Calculated properties

formula; space group; case; theory; thermopower S with 1e+18 carriers/cm³ at 900 K [μV/K]; thermopower S with 1e+19 carriers/cm³ at 900 K [μV/K]; thermopower S with 1e+20 carriers/cm³ at 900 K [μV/K]; thermopower S with 1e+21 carriers/cm³ at 900 K [μV/K]
tin(II) tetrafluoroborate (Sn(BF4)2); C2/m, No. 12; conduction-band electrons; r2SCAN + SOC; -685; -487; -291; -116